DFT results

| formula | symmetry | theory | E_f [eV per atom] |
|---|---|---|---|
| monoclinic C16H12CdN6S4 | P21/c, #14 | r2SCAN+rVV10 | 0.03 |
| monoclinic Ag2GeF7 | C2/c, #15 | r2SCAN | -1.92 |